Simulation summary

[r2SCAN] tetragonal Hf5In2Sn (I4/mmm): formation energy = -0.28 eV/atom